DFT results

SrGaAlS4 (P4/nbm), (100) surface, 11.0 Å film | rev-vdW-DF2 | ionization potential 6.5 eV
ordered Mg0.25Zn0.75Te, (11-20) thin film, about 11 Å thick, with selenium in place of the outermost tellurium | HSE06 | ionization potential 5.9 eV
ordered In0.75Ga0.25As (P3m1), (11-20) facet, thickness t = 4.2 Å | PBEsol | ionization potential 5.4 eV
MnSe2O5 (C2/c), (001) facet, thickness t = 5.1 Å | r2SCAN+rVV10 | ionization potential 5.3 eV